Computed values

* Al migration along a Σ3 [11̄0](112) symmetric tilt boundary of bcc-Mo: GGA-PBEsol (remark: the same calculation in r2SCAN missed its lab check) Em(Al_Mo–V_Mo) along [11̄0] 1.43 eV, Em(Al_Mo–V_Mo) along [111̄] 1.19 eV